Calculated properties

- Ag3ReCl2F6 in C2/m: r2SCAN average partial charge on silver by Bader partitioning 0.71 e, average partial charge on rhenium by Bader partitioning 2.87 e, average partial charge on chlorine by Bader partitioning -0.54 e, average partial charge on fluorine by Bader partitioning -0.65 e
- orthorhombic Al₅Ag₃Ba₂ in Ibam, #72: r2SCAN average partial charge on barium by Bader partitioning 1.22 e, average partial charge on silver by Bader partitioning -1.33 e, average partial charge on aluminum by Bader partitioning 0.31 e
- orthorhombic LaPb₆O₇Br in Cmcm, #63: r2SCAN+rVV10 average partial charge on lead by Bader partitioning 1.23 e, average partial charge on lanthanum by Bader partitioning 2.21 e, average partial charge on oxygen by Bader partitioning -1.27 e, average partial charge on bromine by Bader partitioning -0.72 e
- monoclinic Sc₆C₂O in C2/m, #12: r2SCAN average partial charge on scandium by Bader partitioning 1.16 e, average partial charge on carbon by Bader partitioning -2.39 e, average partial charge on oxygen by Bader partitioning -1.58 e